Simulation summary

| Formula | Space group | Functional | Calculated lowest direct bandgap [eV] |
|---|---|---|---|
| MgCdSe2 | P4/mmm | HSEsol | 1.407 |